DFT results

substitutional N at the Si dangling-bond site (three C neighbours) near the interface between Al2O3 and 4H-SiC(0001), depth 0.9 Å in the 4H-SiC, Al2O3 on Si-face (0001), interface 1
functional: HSE06 hybrid DFT
remark: one site in one model
shortest bond distance from the N atom, to a neighbouring C, charge state -1: 1.498 Å
atomic charge of N in the intrinsic atomic orbital basis, charge state -1: -0.31 e
largest atomic Hirshfeld spin population, on N, charge state -1: 0.56 μB